Simulation summary

Within r2SCAN+rVV10, monoclinic Tl2BiScS4 in #10 is found to have a Vzz(Bi) of 3.25 ×10²¹ V/m², a ηQ(Bi) of 0.12, an absolute value of the nuclear quadrupole coupling constant of bismuth of 33.1 MHz, a max. NQR freq. (Bi) of 5.51 MHz, a Vzz(Sc) of 0.85 ×10²¹ V/m² and a ηQ(Sc) of 0.26.
orthorhombic NbWSi in #62 was studied in r²SCAN, where its unscreened free-electron (Drude) plasma energy equals 4.08 eV, its minimum principal-axis bare plasma energy ħω_p,min equals 3.54 eV, its lowest plasmon excitation energy equals 21.73 eV, its αs (opaque sample) equals 40 %, its visible light transmittance of a 10 nm film equals 20 % and its spectral extent of optical hyperbolicity equals 0.00 eV.
orthorhombic Nb3GaC in #63 was studied in r²SCAN, where its shortest Nb–C bond length equals 2.17 Å and its shortest Nb–Ga bond length equals 2.65 Å.
Within r2SCAN+rVV10, triclinic AlSO2Cl3 in #2 is found to have a splitting of the top two valence bands of 0.01 eV.
orthorhombic Y6Rh5Zn in #71 was studied in r²SCAN, where its CIE L* equals 71, its CIE 1976 a* coordinate equals 11, its b* value equals 6 and its chroma C* equals 13.
tetragonal Y5Ir4Ag in #123 was studied in r²SCAN, where its DOS at the Fermi level (SOC included) equals 0.34 per eV per atom.
triclinic C4H9CaCl2N3O11 in #2 was studied in r2SCAN+rVV10 shifted to the HSE06 gap, where its refractive index for 589 nm light polarised at an angle of 27° to the a-axis equals 1.55, its index of refraction at 589 nm for light polarized 46° from the c-axis equals 1.69 and its principal refractive index at 589 nm (28° from b) equals 1.80.
tetragonal CaPd2Al4 in #136 was studied in r²SCAN, where its V/N equals 17.6 Å³/atom.
Within r2SCAN+rVV10, α-Cs3Sb2Cl9 in #164 is found to have a shortest Sb–Cl bond length of 2.51 Å and a shortest Cs–Cl bond length of 3.70 Å.
NpTa2N4 in Cmcm was studied in HSE06, where its calculated band-gap energy equals 0.00 eV.
Cu2Cr2O7 in Fdd2 was studied in HSE06, where its calculated min. direct gap equals 2.20 eV.
Within r²SCAN, tetragonal CaMg8Zn4 in #139 is found to have an unscreened free-electron (Drude) plasma energy of 5.33 eV, a minimum principal-axis bare plasma energy ħω_p,min of 4.90 eV, a lowest plasmon excitation energy of 11.36 eV, a plasmonic figure of merit −ε′/ε″ at 633 nm of 1.2, an αs (opaque sample) of 20 % and a visible light transmittance of a 10 nm film of 19 %.
triclinic Na3Gd(PO4)2 in #2 was studied in r²SCAN, where its number of electrons in occupied 2p states per O atom equals 5.0 and its centroid of the occupied O 2p PDOS (E_VBM = 0) equals -2.48 eV.
Within r²SCAN, cubic Zr4Rh7Ge6 in #229 is found to have a zirconium 4d density of states at the Fermi energy per eV per zirconium atom of 0.41, a rhodium 4d density of states at the Fermi energy per eV per rhodium atom of 0.38, a germanium 4s density of states at the Fermi energy per eV per germanium atom of 0.047 and a germanium 4p density of states at the Fermi energy per eV per germanium atom of 0.093.
monoclinic La4NiSe3 in #13 was studied in r2SCAN+rVV10, where its lanthanum 5d density of states at the Fermi energy per eV per lanthanum atom equals 0.69, its lanthanum 4f density of states at the Fermi energy per eV per lanthanum atom equals 0.074, its nickel 3d density of states at the Fermi energy per eV per nickel atom equals 0.17 and its selenium 4p density of states at the Fermi energy per eV per selenium atom equals 0.055.
Within r²SCAN, monoclinic Pd4Cu2Au5 in #12 is found to have a density of states at the Fermi level of 0.41 per eV per atom.
Within r²SCAN, tetragonal VRu2Be in #123 is found to have an absorptive part ε2 of the interband dielectric function averaged from 800 to 2500 nm of 26.
triclinic Ca5Y3Mn3Ti5O24 in #1 was studied in r2SCAN+U, where its me* (DOS) equals 1.4 mₑ, its Nc at 300 K equals 4.1e+19 cm^-3, its energy offset of the next same-spin conduction band equals 0.57 eV, its energy distance to the bottom of the conduction band of opposite spin equals 0.48 eV, its mh equals 1.5 mₑ and its effective hole mass for density of states calculations equals 2.5 mₑ.
Within r²SCAN, orthorhombic Sc2ZrPt in #63 is found to have a Vzz(Sc) of -2.06 ×10²¹ V/m², a ηQ(Sc) of 0.02, an absolute value of the nuclear quadrupole coupling constant of scandium of 10.9 MHz, a max. NQR freq. (Sc) of 2.35 MHz, a Vzz(Zr) of 8.53 ×10²¹ V/m² and a ηQ(Zr) of 0.97.
Within r²SCAN, hexagonal ScCu3Al2 in #194 is found to have a Vzz(Sc) of -1.09 ×10²¹ V/m², a ηQ(Sc) of 0.00, an absolute value of the nuclear quadrupole coupling constant of scandium of 5.78 MHz, a max. NQR freq. (Sc) of 1.24 MHz, a Vzz(Al) of 1.03 ×10²¹ V/m² and a ηQ(Al) of 0.00.
Within r²SCAN, monoclinic KPb2IO6 in #14 is found to have a shortest I–O bond length of 1.88 Å, a shortest Pb–O bond length of 2.39 Å and a shortest K–O bond length of 2.65 Å.
cubic SrCu3Rh4O12 in #204 was studied in r2SCAN+U, where its density of states at the Fermi level equals 0.36 per eV per atom.
Within r²SCAN, cubic ScHfFeRu in #216 is found to have a CIE L* of 75, a CIE 1976 a* coordinate of 4, a b* value of 0.00 and a chroma C* of 4.
Within r²SCAN, monoclinic Y3RuGe3 in #12 is found to have an unscreened free-electron (Drude) plasma energy of 2.35 eV, a minimum principal-axis bare plasma energy ħω_p,min of 2.17 eV, a lowest plasmon excitation energy of 15.84 eV, an αs (opaque sample) of 52 %, a visible light transmittance of a 10 nm film of 32 % and a spectral extent of optical hyperbolicity of 0.00 eV.